Simulation summary

| compound | theory | remark | result |
|---|---|---|---|
| Ti atom at an interstitial site inside a suspended 2H-MoSe2 monolayer | hybrid DFT (HSE06) | the same atoms are lower as another defect; not checked against measurements | q = 0 formation energy w.r.t. hcp Ti 2.26 eV |
| H atom occupying the N lattice site of a freestanding h-BN single layer | hybrid DFT (HSE06) | depends on the cell's size; a lower bound, as the guest's own compounds aren't counted; not checked against measurements | E_form of the neutral defect, B-rich, H reference: H2 gas 3.51 eV; E_form of the neutral defect, N-rich, H reference: H2 gas 6.18 eV |
| Mo-site Sn in free-standing 2H-MoTe2 single layer | rev-vdW-DF2 | not checked against measurements | formation energy when neutral (from α-Sn and bcc Mo) 3.10 eV |
| Ti_Mo–H_ad complex in free-standing monolayer 2H-MoS2 | r²SCAN+rVV10 | the same atoms are lower as another defect; not checked against measurements | formation energy when neutral (from hcp Ti, H2 gas and bcc Mo) -0.11 eV |